Simulation summary

When the V$_\text{Hg}$[0] defect in AgCuHgSnTe$_4$ in I-4 (periodic cell with 32 atoms) is calculated with DFT-r2SCAN, the average nearest-neighbor outward relaxation at the defect site is -0.225 Å and the largest displacement of a host atom is 0.241 Å.

When the O$_\text{N}$ defect (next to 6 Ti) in ScTiSnN in P-3m1 (on 1 of 8 sublattice sites) is calculated with DFT-r2SCAN, the substitution energy E$_{sub}$ is -1.05 eV.

When a MgMo$_2$Si$_2$(100) slab in P4/mbm (6.6 Å slab) is calculated with PET-OMAD-S (machine-learned potential), the specific surface energy is 2.50 J/m^2.

When the Si$_\text{Ga}$ defect (next to 1 P and 3 Sb) in InGa$_4$P$_2$Sb$_3$ in Cm (on 1 of 12 sublattice sites) is calculated with DFT-HSE06 (remark: doubtful: it includes the strain energy of another functional's geometry), the substitution energy E$_{sub}$ is 1.61 eV.

When a Ni$_2$B(110) slab in Fm-3m (8.5 Å slab) is calculated with r2SCAN+rVV10, the E$_{vac}$ − E$_F$ is 5.06 eV.

When the Hg$_\text{Ga}$ defect (site 2 of 2) in Ga$_6$N$_3$P$_2$As in C222 (x_Hg = 16.7%) is calculated with DFT-r2SCAN (remark: doubtful: the cells may be in different spin or electronic states, so their differences needn't come from the stated change), the calculated widest DOS gap near the Fermi level E$_F$ is 0.507 eV.

When a neutral H interstitial in KCuF3 in Pm-3m (40-atom cell, from the pure elements) is calculated with rMS-RPBEl (remark: doubtful: it includes the strain energy of another functional's geometry), the defect formation enthalpy ΔH$_f$ is 3.17 eV.

When the V$_\text{Te}$[0] defect (site 1 of 4) in Hg$_3$Zn$_5$S$_4$Te$_4$ in Pm (periodic cell with 32 atoms) is calculated with DFT-r2SCAN, the calculated E$_{gap}$ (HOMO-LUMO) is 0.074 eV.